Simulation summary

Task: estimate the PBEsol+SOC result for an Ag-for-Mn substitution (next to 4 Al and 4 Mn) in Mn2CoAl (F-43m, cubic) (25% Ag doping) (remark: doubtful: the moment doesn't fit the electron count, so bands are partly filled on this k-mesh).
Answer: total magnetic moment per cell 11.04 μ_B, largest on-site spin moment 3.104 μ_B and largest orbital moment magnitude on any atom 0.062 μ_B

Q: What does mBEEF give for a Ge-for-B substitution in a sheet of AgBSe2 (site fraction 1/8)?
A: The total magnetic moment per cell is 1 μ_B and the largest on-site spin moment is 0.159 μ_B.

Q: What does r2SCAN give for a S-for-Br substitution (site 2 of 3) in CuFeBr3I (P1, triclinic) (site fraction 1/12)?
A: The total magnetic moment per cell is 1 μ_B and the largest on-site spin moment is 3.760 μ_B.

Q: What does GAM give for a Bi-for-Ca substitution in scheelite calcium tungstate (site fraction 1/8)?
A: The total magnetic moment per cell is 1.001 μ_B and the largest on-site spin moment is 0.284 μ_B.

Q: What does SCAN+rVV10 give for a Mn-for-Cr substitution in NaCrSe2 (P-3m1, trigonal) (site fraction 1/9)?
A: The total magnetic moment per cell is 28 μ_B and the largest on-site spin moment is 4.046 μ_B.

Q: What does HSE06 give for a vanadium-for-Mo substitution in CsScMo2O8 (cesium scandium molybdate) (P-3m1, trigonal) (site fraction 1/6)?
A: The total magnetic moment per cell is 1 μ_B and the largest on-site spin moment is 0.582 μ_B.

Task: estimate the HSE06 result for a P-for-C substitution (site 5 of 6) in Cr3Ta2NbC6 (P3m1, trigonal) (site fraction 1/24).
Answer: total magnetic moment per cell 22.87 μ_B and largest on-site spin moment 2.305 μ_B

Q: What does rSCAN give for a Pb-for-Y substitution in yttrium orthoaluminate perovskite (site fraction 1/8)?
A: The total magnetic moment per cell is 1 μ_B and the largest on-site spin moment is 0.229 μ_B.